Computed values

Calculations on Y2TlCsSe4 (space group P-6m2, No. 187) with GGA-PBEsol yield a directionally averaged hole effective mass (harmonic mean) of 0.559 mₑ, a shear modulus (VRH average) of 23.31 GPa, a VRH-averaged elastic modulus E of 58.89 GPa, a C11 of 69.06 GPa and a C12 of 25.51 GPa.

Calculations on Zn2Hg2MgTe5 (space group Imm2, No. 44) with DFT-LDA yield a directionally averaged hole effective mass (harmonic mean) of 0.130 mₑ.

Calculations on Mg2CaTe3 (space group Immm, No. 71) with vdW-DF yield a directionally averaged hole effective mass (harmonic mean) of 0.332 mₑ.

With optB88-vdW, we obtain for ScNaH4 (space group Cmcm, No. 63) (remark: doubtful) a directionally averaged hole effective mass (harmonic mean) of 1.405 mₑ.

With GGA-PBEsol, we obtain for BeAg2TiS4 (space group I-42m) a directionally averaged hole effective mass (harmonic mean) of 1.777 mₑ, a shear modulus (VRH average) of 14.28 GPa, a VRH-averaged elastic modulus E of 40.33 GPa, a C11 of 94.00 GPa and a C12 of 70.85 GPa.

With vdW-DF, we obtain for PoSe2 (space group C2/m, No. 12) a directionally averaged hole effective mass (harmonic mean) of 0.286 mₑ, a shear modulus (VRH average) of 10.94 GPa, a VRH-averaged elastic modulus E of 27.31 GPa and a Hill-averaged Poisson ratio of 0.248.

With GGA-PBEsol, we obtain for Ag2B2STe2Se (space group C2, No. 5) a directionally averaged hole effective mass (harmonic mean) of 0.358 mₑ.

With GGA-PBEsol, we obtain for GaHgZnKSe4 (space group I-4, No. 82) (remark: doubtful) a directionally averaged hole effective mass (harmonic mean) of 0.279 mₑ.

With mBJ, we obtain for TaNa2FrO4 (space group I-42m, No. 121) (remark: doubtful) a directionally averaged hole effective mass (harmonic mean) of 2.401 mₑ.

Calculations on SnSi7C8 (space group F-43m) with GGA-PBEsol yield a directionally averaged hole effective mass (harmonic mean) of 0.658 mₑ, a shear modulus (VRH average) of 163.1 GPa, a VRH-averaged elastic modulus E of 387.6 GPa, a C11 of 356.2 GPa and a C12 of 132.2 GPa.

With AK13, we obtain for Be3HgZn2Te6 (space group P3m1) a directionally averaged hole effective mass (harmonic mean) of 0.530 mₑ.

Calculations on Lu2MgO4 (space group Cmce, No. 64) with GGA-PBEsol (remark: doubtful) yield a directionally averaged hole effective mass (harmonic mean) of 2.287 mₑ.

Calculations on Cs2RhF5 (space group P4/mmm) with HSEsol yield a directionally averaged hole effective mass (harmonic mean) of 6.016 mₑ, a shear modulus (VRH average) of 15.30 GPa, a VRH-averaged elastic modulus E of 38.64 GPa, a C11 of 37.04 GPa, a C12 of 9.35 GPa and a C13 of 14.31 GPa.

Calculations on Sn3SbO4F3 (space group R3, No. 146) with DFT-LDA yield a directionally averaged hole effective mass (harmonic mean) of 1.721 mₑ.

Calculations on CdMgAt4 (space group I41/a, No. 88) with r²SCAN+D4 (remark: doubtful) yield a directionally averaged hole effective mass (harmonic mean) of 1.244 mₑ.

Calculations on CsSbTe2 (space group R-3m, No. 166) with MVS (remark: doubtful) yield a directionally averaged hole effective mass (harmonic mean) of 0.621 mₑ.